DFT results

cubic cadmium selenide [F-43m], +0.8% biaxial strain in the (111) plane | PBEsol+D3(BJ) | theoretical Eg 0.39 eV; vs measured: unstrained CdSe (sphalerite, F-43m): band gap = 1.7 eV (300 K, direct)
barium orthogermanate [I4/mmm] | HSE06@PBE | theoretical Eg 4.04 eV